Simulation summary

At the DD-PBE0 on HSE06 geometries level, the P_Si–H_i pair in α-quartz SiO2 in #154 (charge +1, spin 1/2, about C1 symmetry, nucleus: O with 2 Si at 1.62 Å, 3.22 Å from the atom with the most spin) (remark: this charge is never the stable one) shows an isotropic ¹⁷O hyperfine coupling a of -8.11 MHz, an axial ¹⁷O hyperfine coupling b (A∥ = a + 2b) of -1.75 MHz, a quadrupole coupling eQVzz/h of ¹⁷O of -5.36 MHz and a net spin on the atom (in its Voronoi cell) of 0.016 electrons.

According to PBEsol on HSE06 geometries, the Al_Ga–O_i pair in ZnGaInO4 in #10 (Ga and Zn ordered in rows, charge +1, spin 1/2, about Cs symmetry, nucleus: O with 1 O at 1.31 Å and 2 In at 2.27 Å, part of the defect, 1.31 Å from the atom with the most spin) has an isotropic ¹⁷O hyperfine coupling a of -15.7 MHz, an axial ¹⁷O hyperfine coupling b (A∥ = a + 2b) of -63.0 MHz, a quadrupole coupling eQVzz/h of ¹⁷O of 14.4 MHz and a net spin on the atom (in its Voronoi cell) of 0.361 electrons.

According to DD-PBE0 on HSE06 geometries, the point defect Cr_Hf in baddeleyite-type HfO2 (charge +2, spin 1, about C1 symmetry, nucleus: O with 3 Hf at 2.17 to 2.41 Å and 1 Cr at 2.18 Å, 2.18 Å from the atom with the most spin) (remark: a lower, rearranged state exists) has an isotropic ¹⁷O hyperfine coupling a of -3.61 MHz, an axial ¹⁷O hyperfine coupling b (A∥ = a + 2b) of -4.72 MHz, a quadrupole coupling eQVzz/h of ¹⁷O of -2.40 MHz and a net spin on the atom (in its Voronoi cell) of 0.047 electrons.

According to r2SCAN on HSE06 geometries, the point defect Ge_Hf in ordered Hf0.5Zr0.5O2 in #7 (polar orthorhombic phase, Hf and Zr in alternate (001) planes, charge -1, spin 1/2, about C1 symmetry, nucleus: O with 2 Zr at 2.12 to 2.19 Å, 1 Hf at 2.20 Å and 1 Ge at 2.31 Å, 2.31 Å from the atom with the most spin) (remark: this charge is never the stable one; in a test radical the isotropic part was over 25% off the all-electron value) has an isotropic ¹⁷O hyperfine coupling a of -79.2 MHz and an axial ¹⁷O hyperfine coupling b (A∥ = a + 2b) of -13.3 MHz.

According to DD-PBE0 on HSE06 geometries, the point defect C_La in hexagonal La2O3 (charge +3, spin 1, about C1 symmetry, nucleus: O with 5 La at 2.58 to 2.81 Å and 3 O at 2.73 to 2.92 Å, 4.26 Å from the atom with the most spin) (remark: a lower, rearranged state exists; not fully relaxed) has an isotropic ¹⁷O hyperfine coupling a of -21.1 MHz, an axial ¹⁷O hyperfine coupling b (A∥ = a + 2b) of -63.4 MHz, a quadrupole coupling eQVzz/h of ¹⁷O of -15.5 MHz and a net spin on the atom (in its Voronoi cell) of 0.880 electrons.

At the DD-PBE0 on HSE06 geometries level, the point defect Mn_Ga in monoclinic Ga2O3 (charge 0, spin 2, on the Ga site with 6 O at a mean 2.00 Å, about C1 symmetry, nucleus: O with 2 Ga at 1.81 to 1.90 Å and 1 Mn at 2.07 Å, 2.07 Å from the atom with the most spin) shows an isotropic ¹⁷O hyperfine coupling a of -16.0 MHz, an axial ¹⁷O hyperfine coupling b (A∥ = a + 2b) of -2.41 MHz and a net spin on the atom (in its Voronoi cell) of 0.084 electrons.

According to PBEsol on HSE06 geometries, the point defect V_Hf in hafnon (HfSiO4) (charge -1, spin 1/2, about C1 symmetry, nucleus: O with 1 Si at 1.63 Å and 2 Hf at 2.11 to 2.33 Å, 2.74 Å from the atom with the most spin) (remark: this charge is never the stable one) has an isotropic ¹⁷O hyperfine coupling a of -4.50 MHz, an axial ¹⁷O hyperfine coupling b (A∥ = a + 2b) of -7.91 MHz, a quadrupole coupling eQVzz/h of ¹⁷O of 2.56 MHz and a net spin on the atom (in its Voronoi cell) of 0.048 electrons.

According to PBEsol on HSE06 geometries, the point defect V_O in rutile TiO2 in #136 (charge 0, spin 1, about C1 symmetry, nucleus: O with 3 Ti at 1.88 to 1.98 Å, 5.8 Å from the atom with the most spin) has an isotropic ¹⁷O hyperfine coupling a of 2.28 MHz, an axial ¹⁷O hyperfine coupling b (A∥ = a + 2b) of -1.15 MHz and a net spin on the atom (in its Voronoi cell) of 0.015 electrons.

At the DD-PBE0 on HSE06 geometries level, the point defect V_Si in zircon-type ZrSiO4 (charge -1, spin 1/2, about C1 symmetry, nucleus: O with 1 O at 1.31 Å, part of the defect and with the most spin) (remark: the state is in doubt) shows an isotropic ¹⁷O hyperfine coupling a of -58.8 MHz, an axial ¹⁷O hyperfine coupling b (A∥ = a + 2b) of -116 MHz, a quadrupole coupling eQVzz/h of ¹⁷O of 19.0 MHz and a net spin on the atom (in its Voronoi cell) of 0.670 electrons.

According to DD-PBE0 on HSE06 geometries, the V_Mg–H_i pair in rocksalt MgO (charge 0, spin 1/2, about C4v symmetry, nucleus: O with 6 Mg at 2.08 to 2.15 Å, 2.94 Å from the atom with the most spin, mean of 4 alike) (remark: HSE06, which gave the structure, may spread the hole too far) has an isotropic ¹⁷O hyperfine coupling a of -2.57 MHz, an axial ¹⁷O hyperfine coupling b (A∥ = a + 2b) of -4.23 MHz, a quadrupole coupling eQVzz/h of ¹⁷O of -0.66 MHz and a net spin on the atom (in its Voronoi cell) of 0.022 electrons.

At the PBEsol on HSE06 geometries level, the point defect P_Al in alpha-Al2O3 (charge +1, spin 1/2, about C3 symmetry, nucleus: O with 1 P at 1.64 Å and 3 Al at 1.94 to 2.16 Å, 1.64 Å from the atom with the most spin, mean of 3 alike) (remark: this charge is never the stable one) shows an isotropic ¹⁷O hyperfine coupling a of -54.5 MHz, an axial ¹⁷O hyperfine coupling b (A∥ = a + 2b) of -9.01 MHz, a quadrupole coupling eQVzz/h of ¹⁷O of -5.59 MHz and a net spin on the atom (in its Voronoi cell) of 0.053 electrons.

At the HSE06 hybrid DFT level, the point defect Fe_In in bixbyite In2O3 in #206 (charge 0, spin 5/2, on the In site with 6 O at a mean 2.19 Å, about C2 symmetry, nucleus: O with 1 Fe at 2.09 Å and 3 In at 2.16 to 2.24 Å, 2.09 Å from the atom with the most spin, mean of 2 alike) shows an isotropic ¹⁷O hyperfine coupling a of -10.9 MHz, an axial ¹⁷O hyperfine coupling b (A∥ = a + 2b) of -2.77 MHz, a quadrupole coupling eQVzz/h of ¹⁷O of 1.85 MHz, a field-gradient asymmetry η of 0.42, a net spin on the atom (in its Voronoi cell) of 0.105 electrons and a net s spin on the atom (in its PAW sphere) of 0.007 electrons.

According to r2SCAN on HSE06 geometries, the point defect As_O in monoclinic ZrO2 in #14 (charge +2, spin 1/2, on the O site with 3 Zr at a mean 2.09 Å, about C1 symmetry, nucleus: O with 4 Zr at 2.05 to 2.34 Å, 2.57 Å from the atom with the most spin) (remark: this charge is never the stable one; in a test radical the isotropic part was over 25% off the all-electron value) has an isotropic ¹⁷O hyperfine coupling a of -14.9 MHz and an axial ¹⁷O hyperfine coupling b (A∥ = a + 2b) of -3.89 MHz.

According to DD-PBE0 on HSE06 geometries, the point defect H_i in cubic Y2O3 in #206 (charge 0, spin 1/2, about C3 symmetry, nucleus: O with 4 Y at 2.26 to 2.32 Å and 1 H at 2.44 Å, 2.44 Å from the atom with the most spin, mean of 3 alike) (remark: this charge is never the stable one) has an isotropic ¹⁷O hyperfine coupling a of -19.4 MHz, an axial ¹⁷O hyperfine coupling b (A∥ = a + 2b) of -12.1 MHz, a quadrupole coupling eQVzz/h of ¹⁷O of -1.08 MHz and a net spin on the atom (in its Voronoi cell) of 0.069 electrons.

At the PBEsol on HSE06 geometries level, the V_Zn–H_i pair in zincite (ZnO) (charge +1, spin 1, about Cs symmetry, nucleus: O with 3 Zn at 1.93 Å and 1 H at 2.20 Å, 3.34 Å from the atom with the most spin) shows an isotropic ¹⁷O hyperfine coupling a of -2.82 MHz, an axial ¹⁷O hyperfine coupling b (A∥ = a + 2b) of -3.69 MHz, a quadrupole coupling eQVzz/h of ¹⁷O of 1.94 MHz and a net spin on the atom (in its Voronoi cell) of 0.079 electrons.

At the PBEsol on HSE06 geometries level, the point defect N_O in tetragonal rutile SnO2 (charge 0, spin 1/2, about C2v symmetry, nucleus: O with 3 Sn at 2.06 to 2.07 Å, 2.93 Å from the atom with the most spin, mean of 4 alike, the lower in isotropic coupling's size of 2 such) shows an isotropic ¹⁷O hyperfine coupling a of 0.17 MHz, an axial ¹⁷O hyperfine coupling b (A∥ = a + 2b) of -2.58 MHz, a quadrupole coupling eQVzz/h of ¹⁷O of 6.27 MHz and a net spin on the atom (in its Voronoi cell) of 0.013 electrons.